First-principles data

compound & system & functional & remark & result \\
\hline
otherwise H-covered Si(001)-2×1, strained by +1.5% in its plane & reaction Cl* + H* → HCl(g) (recombinative desorption) at the two atoms of one dimer (Si-Cl and Si-H), 2.44 nm² cell & RPBE//r2SCAN+rVV10 & r2SCAN+rVV10 missed its lab check on barriers; a bare dimer is flat rather than buckled in some state; no saddle was found; on this stretched face a flat dimer may be lower & Ea 2.52 eV \\
bare (110) face of tungsten & reaction Ta(NtBu)(NMe2)3 → Ta(NtBu)(NMe2)2* + NMe2* (Ta(NtBu)(NMe2)3 = (tert-butylimido)tris(dimethylamido)tantalum), 1.13 nm² cell & r2SCAN+rVV10 & this method missed its lab check on barriers & reaction barrier from the adsorbed state 0.28 eV; saddle-point energy relative to the isolated reactants -4.32 eV \\
clean GaAs(001)-β2(2×4) & reaction AsH3(g) → AsH2* + H* (dissociative adsorption; AsH2 goes to the Ga atom and H to the As atom) at a threefold atom at the trench's edge and the dimer atom that it bears (bare Ga and bare As), 2.55 nm² cell & ωB97M-V//r2SCAN+rVV10 & r2SCAN+rVV10 missed its lab check on barriers & energy barrier measured from the adsorbed state 1.37 eV; energy of the transition state above the separated reactants 0.68 eV; activation energy of the reverse reaction 1.72 eV \\
non-crystalline HfSiO₄ & reaction Hf-O + H2O → Hf-OH + H-O of one molecule with one Hf-O bond, at one 2.07 Å bond picked as typical, with the attacked Hf bonded to 6 O, and the leaving O to 3 Hf at angles of 98° and 138° to the bond & rev-vdW-DF2 on r2SCAN+rVV10 geometries & barely checked against measurements; a learned potential made the glass; other bonds change too; probably about 0.2 eV too low, to judge by coupled cluster on molecules; the search is unsure in glasses with a metal; includes the molecule's move from another atom, where it may react more easily; the attacked bond doesn't fully break & ΔE‡ relative to the molecule's lowest minimum beside the bond 1.43 eV \\
non-crystalline Si₂N₂O with functional groups at areal densities of 1.7 nm⁻² (NH₂), 3.4 nm⁻² (OH) and 3.4 nm⁻² (NH) & etch step (*NH)(*O)SiF2 + H2O(g) → (*NH)SiF2(OH) + *OH (H2O breaking the Si-O back bond; once the site has reacted with 1 HF), at the Si that starts bonded to F at 1.58, F at 1.60, O at 1.62 and N at 1.68 Å, whose 1.62 Å bond breaks, 1.18 nm² cell & rev-vdW-DF2//r2SCAN+rVV10 & r2SCAN+rVV10 missed its lab check on barriers; a higher saddle may lie on the way; its edge-sharing tetrahedra may be unusually reactive; one patch of a glass that a learned potential made; one site of one small amorphous model; the surface is metastable, as it has a lower form & activation energy Ea with respect to the adsorbed reactant state 1.52 eV; ΔETS vs. isolated reactants 1.05 eV; reverse barrier height 0.97 eV \\
fluorinated m-HfO₂(1̄11) with 18.3 F/nm² & etch step *HfF4 + *O + HF(g) + H2O(g) → *HfF4-F + *O-H + H2O(g) (HF splitting its H-F bond over HfF4 and O, with H2O as the proton's relay), at a site where one Hf atom starts bonded to O at 1.96, O at 1.98, O at 2.22, F at 2.01, F at 2.05, F at 2.14, F at 2.34 Å, 1.31 nm² cell & r2SCAN+rVV10 & not checked against measurements; a barrierless path may exist; a better way to the gas may need less; a higher saddle may lie on the way; a lower path may exist; no saddle was found; other bonds change too; the surface is metastable, as it has a lower form & ETS − EIS 2.47 eV \\
beta-Si₃N₄ (0001) surface bearing 6.0 NH₂ and 6.0 NH per nm² & etch step (*N)2(*NH)Si(NH2) + H2O(g) → (*N)(*NH)Si(NH2)(OH) + *NH (H2O breaking the Si-N back bond (to *N)), 1.50 nm² cell & r2SCAN+rVV10 & this method missed its lab check on barriers; the saddle may be that of another motion & energy barrier from the adsorbed state 2.20 eV; ΔETS (relative to the separated reactants) 1.72 eV; activation energy of the reverse reaction 0.82 eV \\
clean Si(001)-2×1 whose outermost atomic layer is Ge & reaction Bi (second layer) + Ge (top layer) → Bi (top layer) + Ge (second layer) (direct exchange between the top two layers; the two bonded atoms swap places directly, with no adatom or vacancy to help), 2.36 nm² cell & r2SCAN+rVV10 & not checked against measurements & Ea 0.67 eV; activation energy of the reverse reaction 1.83 eV \\
H-covered Ge(111) with one adatom bound to each topmost Ge & etch step (*Ge)3GeH + H2O(g) + H2O(g) → (*Ge)3Ge(OH) + H2(g) + H2O(g) (H2O replacing H, with a second H2O as the proton's relay), 1.25 nm² cell & HSE06-D3(BJ)//r2SCAN+rVV10 with a ωB97M-V cluster correction & r2SCAN+rVV10 missed its lab check on barriers & activation energy Ea with respect to the adsorbed reactant state 1.97 eV; ΔETS vs. isolated reactants 1.49 eV; backward barrier from the surface-bound products 1.82 eV; effective barrier (largest energy rise from an earlier to a later state along the pathway, including desorption) 1.97 eV \\
Al(111) with 0.9×10¹⁴ F/cm² on its terrace & etch step *AlF2 + *F → AlF3(g) (the Al is an adatom, and takes F from the terrace), 1.10 nm² cell & r2SCAN+rVV10 & not checked against measurements; no saddle was found & ETS − EIS 0.00 eV; overall activation energy with desorption included, taken as the largest climb from any state to a later one 1.58 eV \\
SiO₂ (amorphous, dried, strained exposed Si, 1.4 free OH/nm²) & reaction Ge2H6 → GeH2(GeH3)* + H* (opening one of the surface's Si-O bonds), 1.45 nm² cell & r2SCAN+rVV10 & this method missed its lab check on barriers; one patch of a glass that a learned potential made; the slab has a lower form & reaction barrier from the adsorbed state 0.59 eV; saddle-point energy relative to the isolated reactants 0.07 eV \\
amorphous InGaZnO4 with 6.9 OH per nm² & reaction O-H* + HfCl4 → O-HfCl3* + HCl, 1.16 nm² cell & ωB97M-V//r2SCAN+rVV10 & r2SCAN+rVV10 missed its lab check on barriers; includes a rearrangement of the surface; one patch of a glass that a learned potential made; the adsorbed molecule has a nearly broken bond; the slab has a lower form & reaction barrier from the adsorbed state 1.67 eV \\
otherwise clean Si(001)-2×1, with its top three layers of Ge & reaction H* + H* → H2(g) (recombinative desorption) at the two atoms of one dimer (Ge-H and Ge-H), 2.36 nm² cell & RPBE//r2SCAN+rVV10 & r2SCAN+rVV10 missed its lab check on barriers; a higher saddle may lie on the way; other bonds change too; the surface rearranged as it relaxed & Ea 1.73 eV; backward barrier from the adsorbed products 1.05 eV \\
Cu₂O(100) with 5.6×10¹⁴ cm⁻² bridging OH (copper native oxide model) & reaction AcOH → OAc* + H* (by O-H scission; AcOH = acetic acid), 1.43 nm² cell & optB88-vdW//r2SCAN+rVV10 & r2SCAN+rVV10 missed its lab check on barriers & reaction barrier from the adsorbed state 0.51 eV; saddle-point energy relative to the isolated reactants -0.39 eV \\
bare TiN(100) slab & reaction [C5H7O2]* + RuO4 → [C5H7O2]O2RuO2* at a full inhibitor layer of acetylacetone (enol) (bound by Hacac → C5H7O2* + ½ H2; 3.4 per nm²), 1.78 nm² cell & r2SCAN+rVV10 & not checked against measurements; its electronic state is in doubt; the adsorbed precursor is ionized, so this holds only at about one per cell & reaction barrier from the adsorbed state 1.04 eV \\
bare (110) face of molybdenum & reaction Hf(NMe2)4 → Hf(NMe2)3* + NMe2* (Hf(NMe2)4 = tetrakis(dimethylamido)hafnium), 1.12 nm² cell & rev-vdW-DF2//r2SCAN+rVV10 & r2SCAN+rVV10 missed its lab check on barriers; a higher saddle may lie on the way & reaction barrier from the adsorbed state 0.50 eV; saddle-point energy relative to the isolated reactants -2.74 eV \\